α-cristobalite SiO2(101) with 2.4 OSiMe3 and 2.4 OH per nm², surface C atom (bonded to 3 H, and to O of the adsorbate; 1.5 Å below the adsorbate-free surface's top heavy atom) beside reacted atomic O (turned into CH3O (with CH3 from the slab, on Si)), coverage 0.61 per nm² by PBEsol ΔSCF on r2SCAN+rVV10 geometries (remark: its lab check passed, but had no case like this; one of several forms of this termination; other products may be lower) -> core-level C 1s binding energy (from the vacuum level of the adsorbate-free surface, calibrated to one measured line) 291.33 eV
c-silicon, substitutional C dopant (C_Si), charge state q = 0 by r2SCAN + T-matrix and Boltzmann transport (remark: this method missed its lab check) -> threshold defect concentration (lowering the lattice thermal conductivity at 300 K by 10%) 2.1e+19 cm⁻³, threshold defect concentration (lowering the lattice thermal conductivity at 300 K by 50%) 5e+20 cm⁻³
monoclinic HfO2 (P21/c), in-plane lattice fixed to the polar phase's (101) plane at 0% biaxial strain, most stable orientation of this phase by DFT-PBEsol (remark: not checked against measurements; the monoclinic phase is strongly distorted) -> shortest edge of the pseudocubic cell 5.018 Å, middle edge of the pseudocubic cell 5.139 Å, longest edge of the pseudocubic cell 5.503 Å
reaction MoCp(CO)(NO)* → MoCp(CO)* + NO* on Mo(321) by harmonic transition-state theory on optB88-vdW//rev-vdW-DF2 (remark: the same calculation in rev-vdW-DF2 missed its lab check on barriers; the barrier may be far too high, as the path may not begin at the reactant's lowest pose) -> log10 of the forward rate constant in s⁻¹ (200 °C) 6.4, log10 of the forward rate constant in s⁻¹ (300 °C) 7.5, log10 of the forward rate constant in s⁻¹ (400 °C) 8.4, log10 of the backward rate constant in s⁻¹ (300 °C, per site at unit coverages) 4.6
solution-phase reaction H2O + GeH(OH)2(GeH3) → H2 + Ge(OH)3(GeH3) (solvent: water), undissociated solutes at 1 mol L⁻¹ in pure water, no explicit solvent molecules by ωB97M-V/SMD//B3LYP-D4 (remark: checked against only a few measurements) -> Gibbs energy of reaction at 25 °C -26.3 kJ/mol, electronic energy of reaction -11.9 kJ/mol
atomic H adsorbed on Ru(0001), with a full layer of H in fcc hollows, 0.99 adsorbates per nm² by r2SCAN+rVV10 -> shortest bond from adsorbate H to surface Ru 1.59 Å
the aqueous conversion of [La(HO2)2(H2O)5]⁺ (tricapped trigonal prismatic, singlet, ligand bound by 2 O and 2 OH, protonated at coordinated O ×2) to [La(HO2)2(H2O)5]⁺ (square antiprismatic, singlet, ligand bound by 2 O and 1 OH, protonated at O and coordinated O), ligand, in any protonation state: peroxide by ωB97M-V/SMD//B3LYP-D4 with 12 explicit outer waters and a learned potential's vibrations (remark: not checked against measurements; unsure by about 10 kJ/mol) -> standard Gibbs energy change at 25 °C 13.0 kJ/mol
Si2Cl6 adsorbed on OH-terminated amorphous InGaZnO4 (6.9 OH nm⁻²), intact molecule, surface coverage 0.86 nm^-2 by r2SCAN+rVV10 (remark: one small patch, and a learned potential made the glass; the surface is metastable, as it has a lower form; at best metastable, as a reacted form is lower in r2SCAN+rVV10; a bond of the surface opens) -> shortest bond from adsorbate Cl to surface In 2.79 Å, shortest bond from adsorbate Cl to surface Zn 2.56 Å, shortest bond from adsorbate Si to surface O 1.74 Å, shortest hydrogen bond (O-H···Cl, from the surface's H to the acceptor) 2.30 Å, largest change in Si-Cl bond length on adsorption 0.290 Å, largest change in Si-Si bond length on adsorption 0.074 Å